First-principles data

Within transition-state theory on PBEsol with r²SCAN+rVV10's prefactor, Al adatom (single) on Al(111), top layer Al_3W in composition (remark: not checked against measurements; the added element's arrangement is assumed; the prefactor is assumed, and may be tenfold off; only a scale, as the barrier is under 3 kT) is found to have an exchange rate per path with a surface atom at 25 °C of 7.7e+11 s⁻¹, an exchange rate per path with a surface atom at 100 °C of 1.1e+12 s⁻¹, an exchange rate per path with a surface atom at 250 °C of 1.5e+12 s⁻¹ and an exchange rate per path with a surface atom at 400 °C of 1.9e+12 s⁻¹.